Simulation summary

| Compound | Case | Method | Remark | Result |
|---|---|---|---|---|
| the gas-phase ion-pair formation e⁻ + SnH(NMe2) → SnH⁺ + NMe2⁻ + e⁻ | - | CCSD(T)//ωB97X-D3(BJ) | not checked against measurements | thermodynamic energy threshold E_thr at 0 K 9.58 eV |
| reaction MoH(Cp)* → MoH* + (Cp)* on Si-terminated tetragonal MoSi2(112) | - | rev-vdW-DF2 | this method missed its lab check; no saddle, and the path may rise further | E_max(proposed path) − E(adsorbed reactant) 1.75 eV |
| AlAs | substitutional Zr impurity at the Al site, under the most favourable growth conditions for the dopant, Δμ_Zr = -2.46 eV and Δμ_Al = -1.04 eV relative to the elemental phases | r2SCAN with HSE06 band edges | not checked against measurements | formation energy at the VBM for charge state +1 1.02 eV; formation energy at the VBM for charge state -1 4.91 eV; formation energy (E_F = E_g/2) 2.07 eV |
| AlN | substitutional Ca impurity at the Al site, most stable geometry for each charge state | DD-r2SCAN | not checked against measurements | relaxation volume ΔV_rel of the -1 charge state, Fermi energy at the valence band edge 12.7 Å³; defect relaxation volume in charge state -1 at E_F = E_CBM 5.7 Å³; change in formation energy per unit tensile biaxial strain in the (001) plane for charge state -1 with the Fermi level at the valence band maximum -413 meV/%; slope of defect formation energy vs. tensile strain, uniaxial stress along [100], charge -1, Fermi level at the valence band edge -147 meV/% |